{"compound": "α-cristobalite SiO2(101) at a hydroxyl coverage of 4.9 nm⁻² (one OH per silanol Si)", "system": "reaction Zn-O-H* + LaCp3 → Zn-O-La(C5H5)2* + CpH (next cycle's ligand exchange; following O-H* + ZnMe2 → O-ZnMe* + CH4 and then O-ZnMe* + H2O → O-Zn(OH)* + CH4; the grafted Zn is bonded to one O and one OH of the surface), cell area 1.63 nm²", "method": "r2SCAN+rVV10", "remark": "includes a rearrangement of the surface; other bonds change too", "ZPE correction to E_ads (before reaction) [eV]": 0.07}
{"compound": "Cl diffusion along the Σ5 (001) twist GB in fcc Rh", "method": "RPBE", "remark": "the same calculation in r2SCAN missed its lab check", "ΔE_sub of Cl relative to the most stable Cl state there [eV]": 0.00, "relative stability of the Cl_Rh–V_Rh pair (energy above the most stable Cl state there) [eV]": 0.18}
{"compound": "gas-phase RuF5 + BCl3 ligand-exchange product complex before dissociation into RuClF4 and BCl2F", "system": "on the quartet potential energy surface", "method": "ωB97X-D3(BJ)", "S_rel (298 K, 1 bar, separated reactants as zero) [J/(mol K)]": -151.8, "net Hirshfeld charge on the first reactant moiety [e]": -0.07, "summed atomic spin populations Σρ_spin of the reactant 1 fragment": 2.81}
{"compound": "gas-phase ligand exchange Cu(dmap)2 + SiH2I2 → Cu(dmap)I + SiH2IOCH(CH2N(CH3)2)(CH3)", "system": "dmap: 1-dimethylamino-2-propoxide", "method": "PBE0-D3(BJ)//ωB97X-D3(BJ)", "remark": "not checked against measurements", "ΔH_r(T = 298 K) [kJ/mol]": -72.0}